DFT results

When the asymmetric 53° grain boundary (12 -10 -2 3)/(-4 -6 10 13) in hcp Ru with interstitial O (MLIP stability rank 153/161 (rank 1 most stable), solute coverage 0.77 atoms/nm²) is calculated with r²SCAN, the minimum O–Ru separation is 1.95 Å, the net Bader charge of the O solute atom is -1.05 e and the Voronoi volume of the oxygen solute atom is 9.1 Å³.